Q: What does DFT-r2SCAN give for Ba1 Ge2 Ni2 (#12)?
A: The imaginary part of the dielectric constant due to interband transitions at 0.5 eV is 21, the imaginary part of the dielectric constant due to interband transitions at 0.75 eV is 18, the imaginary part of the dielectric constant due to interband transitions at 1 eV is 19, the imaginary part of the dielectric constant due to interband transitions at 1.25 eV is 29, the imaginary part of the dielectric constant due to interband transitions at 1.5 eV is 22 and the imaginary part of the dielectric constant due to interband transitions at 2 eV is 13.

Q: What does DFT-r2SCAN give for Sc3Ru3GeAs2 (P-62m)?
A: The computed band gap E_g is 0.00 eV.